hexagonal CoNiP by DFT (r2SCAN) -> elastic constant (C11) 373 GPa, elastic constant (C12) 206 GPa, elastic constant (C13) 168 GPa, elastic constant (C33) 315 GPa, elastic constant (C44) 120 GPa
SnAs$_{4}$Se$_{7}$ (space group P$\bar{3}$m1) by r2SCAN+rVV10 -> elastic constant (C11) 107 GPa, elastic constant (C12) 31.1 GPa, elastic constant (C13) 22.4 GPa, elastic constant (C33) 43.1 GPa, elastic constant (C44) 22.7 GPa, elastic constant (C14) 10.3 GPa
intermetallic TaCoRhGa (space group F$\bar{4}$3m) by DFT (r2SCAN) -> elastic constant (C11) 276 GPa, elastic constant (C12) 192 GPa, elastic constant (C44) 125 GPa
RbLiN$_{2}$H$_{4}$S$_{2}$O$_{6}$ (space group P$\bar{1}$) by DFT (r2SCAN) -> elastic constant (C44) 12.4 GPa, elastic constant (C55) 11.0 GPa, elastic constant (C66) 9.1 GPa, elastic constant (C14) -1.9 GPa, elastic constant (C15) -3.4 GPa, elastic constant (C16) -1.2 GPa
LaAuOS (space group Cmme) by DFT (r2SCAN) -> elastic constant (C11) 147 GPa, elastic constant (C12) 45.1 GPa, elastic constant (C13) 77.0 GPa, elastic constant (C22) 151 GPa, elastic constant (C23) 47.1 GPa, elastic constant (C33) 113 GPa
intermetallic Ag$_{2}$Au$_{3}$Ga (space group C2/c) by DFT (r2SCAN) -> elastic constant (C46) 5.1 GPa
MnCu8Zn2 (space group P-1) by DFT (r2SCAN) -> elastic constant (C24) -20.6 GPa, elastic constant (C25) 14.8 GPa, elastic constant (C26) 5.4 GPa, elastic constant (C34) 18.7 GPa, elastic constant (C35) -21.5 GPa, elastic constant (C36) 21.6 GPa
rubidium lithium bromide RbLiBr$_{2}$ (space group Cmcm) by r2SCAN+rVV10 -> elastic constant (C11) 33.0 GPa, elastic constant (C12) 19.1 GPa, elastic constant (C13) 8.4 GPa, elastic constant (C22) 30.3 GPa, elastic constant (C23) 11.0 GPa, elastic constant (C33) 28.8 GPa
weberite-type Na$_{2}$ZnAlF$_{7}$ by DFT (r2SCAN) -> elastic constant (C11) 120 GPa, elastic constant (C12) 50.3 GPa, elastic constant (C13) 34.6 GPa, elastic constant (C22) 124 GPa, elastic constant (C23) 52.0 GPa, elastic constant (C33) 120 GPa
intermetallic Sr$_{2}$RhAuAl$_{4}$ (space group Amm2) by DFT (r2SCAN) -> elastic constant (C44) 25.2 GPa, elastic constant (C55) 28.4 GPa, elastic constant (C66) 61.5 GPa
SrRh$_{6}$GeAs$_{3}$ (space group P$\bar{6}$m2) by DFT (r2SCAN) -> elastic constant (C11) 287 GPa, elastic constant (C12) 117 GPa, elastic constant (C13) 140 GPa, elastic constant (C33) 254 GPa, elastic constant (C44) 67.1 GPa
NiFe3V2(PO4)6 (space group P1) by r2SCAN+U -> elastic constant (C45) -3.9 GPa, elastic constant (C46) 2.0 GPa, elastic constant (C56) 10.3 GPa